Computed values

Formula & Space group & expt. & Theory & Result \\
\hline
MnCrO4 & Cmmm & - & PBE & crystal density 4.97 g cm⁻³; E_hull (compound itself excluded from the hull) 11 meV/atom; E_coh 5.20 eV atom⁻¹; Fermi-level density of states 0.14 per eV per atom \\
LiCr₂F₆ & R3, #146 & - & PBE & average volume per atom 12.2 A^3/atom \\
MnO & Cmc2₁, #36 & MnO (manganosite, Fm-3m): density 5.364 g/cm³ & r²SCAN+U & crystal density 4.45 g cm⁻³; E_hull (compound itself excluded from the hull) -59 meV/atom \\
FeBe₃ & Pmmn, #59 & - & r2SCAN & calculated bandgap 0.00 eV \\
BiTeI & P3m1, #156 & - & r²SCAN with spin-orbit coupling & r²SCAN spin-splitting energy ΔE at the VBM 211 meV; Rashba parameter at the VBM (r2SCAN) 2.19 eV Å; r²SCAN VB-edge uniaxial spin fraction 50 %; r2SCAN overall share of valence-band-edge spins along a single axis 50 %; CB-edge spin splitting Δc from r2SCAN 281 meV \\
Ta₈CoTe & Pmmn, #59 & - & r²SCAN+rVV10 & crystal density 14.72 g cm⁻³; E_hull (compound itself excluded from the hull) 170 meV/atom; E_coh 7.38 eV atom⁻¹; Fermi-level density of states 0.77 per eV per atom \\
Ca₃Mg₃N₄ & Pm, #6 & - & r²SCAN+rVV10 & calculated smallest direct gap 2.51 eV \\
SrCrSb & P4/nmm, #129 & - & r²SCAN+rVV10 & maximum local moment m_max 3.92 μ_B; saturation magnetic polarisation Js 0.00 T; energy advantage of parallel spin alignment over the best alternative arrangement -341 meV per magnetic atom \\